| crystal | system | theory | remark | average Zn nearest-neighbor distance [Å] | Zn off-centering distance [Å] | average nearest-neighbor distance of the replaced atom in the undoped crystal [Å] |
|---|---|---|---|---|---|---|
| bulk AlSb (F-43m) in which Zn substitutes for 6.25% of the Al (N_Zn = 1.1×10²¹ cm⁻³) | periodic array of neutral dopants, at the undoped r2SCAN+rVV10 lattice, site symmetry -43m | r²SCAN | not checked against measurements | 2.628 | 0.00 | 2.667 |